Simulation summary

We ran r2SCAN+rVV10 on a co-substituted B/Sc pair on two Ga sites at the 180° ferroelectric domain wall parallel to (101̄0) in wurtzite GaN (zigzag inversion domain boundary IDB*, charge state 0, defect at fractional coordinates (0.333, 0.667, 0) and (-0.667, -0.333, 0) of the non-polar parent cell, one defect per 99 Å² of wall) and found that its shortest bond length of B at its most favorable position at the domain wall is 1.60 Å, its Bader charge of B at its most stable site at the domain wall is 2.21 e, its shortest bond length of Sc at its most favorable position at the domain wall is 2.02 Å, its Bader charge of Sc at its most stable site at the domain wall is 1.90 e, its shortest bond length of B in the energetically favored domain is 1.61 Å and its q_Bader(B) in the preferred domain is 2.19 e.